Task: estimate the DFT-LDA result for Nb2CN (space group R-3m, rhombohedral) (remark: doubtful: it includes the strain energy of another functional's geometry).
Answer: energy relative to the P4/mmm ordering -23.32 meV per atom